Simulation summary

compound; symmetry; theory; result
Be3Mn2Ni; P63/mmc, No. 194; DFT (r2SCAN); "density 5.42 g/cm³; energy above competing phases -58 meV/atom; cohesive energy 4.09 eV/atom; states at Fermi level 0.04 per eV per atom"
Li3UO4; I4/mmm; DFT (r2SCAN); "density 6.42 g/cm³; energy above competing phases -41 meV/atom; cohesive energy 5.51 eV/atom"
Bi2NiCoO6; I4mm; r²SCAN+U; "density 8.35 g/cm³; energy above competing phases 129 meV/atom; states at Fermi level 0.18 per eV per atom"
HfTa2Ir2B2; Cmmm; DFT (r2SCAN); "density 16.76 g/cm³; energy above competing phases 97 meV/atom; cohesive energy 7.80 eV/atom; states at Fermi level 0.36 per eV per atom"